| crystal | space group | case | method | remark | mean nearest-neighbour (NN) spacing [angstrom] | distance between the top and bottom atomic planes of the slab [angstrom] | minimum interatomic distance [angstrom] |
|---|---|---|---|---|---|---|---|
| (001)-oriented Ca4In2O surface | I4_1/amd, tetragonal | d_slab = 6.8 Å | DFT (r2SCAN) | - | 2.686 | 4.870 | 2.435 |
| Ti5MoZn4 | P4/mmm | (110) surface, 8.9 Å film | DFT (r2SCAN) | - | 2.655 | 7.206 | 2.610 |
| (001)-oriented orthorhombic perovskite yttrium scandate surface | - | d_slab = 5.4 Å | hybrid DFT (HSE06) | - | 2.060 | 4.233 | 1.991 |
| Cr4Ga | I4/m | (100) surface, 9.5 Å film | DFT (r2SCAN) | doubtful | 2.515 | 9.525 | 2.473 |
| (10-10)-oriented MgScAu2 surface | P6_3/mmc, hexagonal | d_slab = 11.8 Å | DFT (r2SCAN) | - | 2.711 | 10.32 | 2.648 |
| (001)-oriented PtGeTe surface | P2_13, cubic | d_slab = 9.4 Å | DFT (r2SCAN) | - | 2.501 | 7.970 | 2.382 |
| (11-20)-oriented palladium metaarsenate surface | P-31m, trigonal | d_slab = 7.4 Å | DFT (r2SCAN) | - | 1.816 | 6.601 | 1.702 |
| (10-10)-oriented BaY2S3 surface | P-3m1, trigonal | d_slab = 6.9 Å | DFT (r2SCAN) | - | 2.664 | 5.751 | 2.522 |